First-principles data

With HSE06, we obtain for As on Si's site next to Ge on Si's site in 4H-SiC (P63mc) a net spin moment (charge +1) of 0 μB.
Calculations on the (10-11) facet of In4 Mg1 Mn1 Se8 (#160) (In termination above Mg) with r2SCAN+rVV10 yield a work function of 4.92 eV.